DFT results

compound	symmetry	case	method	remark	result
hafnium	-	(10-10) surface slab, approx. thickness 11 Å, W instead of the outermost Hf	DFT-PBE	-	density of states within about 0.2 eV of the Fermi level 1.389 states/eV per atom
HfSnO4	Cmmm	(100) surface, 13.7 Å film	DFT-PBE	-	electron affinity 6.10 eV
Li2Sn5	No. 127	(100)-oriented surface, d_slab = 10.2 Å	DFT-PBEsol	-	density of states within about 0.2 eV of the Fermi level 0.505 states/eV per atom
ordered W0.5Mo0.5Te2	No. 8	two-dimensional structure, 1-layer	r2SCAN+rVV10	doubtful: it includes the strain energy of another functional's geometry	formation energy -0.11 eV per atom
Si3Ge2Sn	No. 156	neutral tin vacancy, +1% biaxial strain in the (0001) plane of the ordered structure, 24-atom supercell	DFT (LDA)	-	calculated gap between filled and empty levels 0.000 eV
ordered Ge0.75Si0.25	No. 115	-	DFT-PBE	-	lattice constant a 4.019 Å; lattice constant c 5.686 Å
rock-salt HfN	Fm-3m	(001) surface, 11.4 Å film	DFT-PBEsol	-	density of states within about 0.2 eV of the Fermi level 0.305 states/eV per atom
rock-salt ScN	Fm-3m	(001) surface, 11.3 Å film	DFT-PBEsol	doubtful: it includes the strain energy of another functional's geometry	surface energy 1.38 J/m²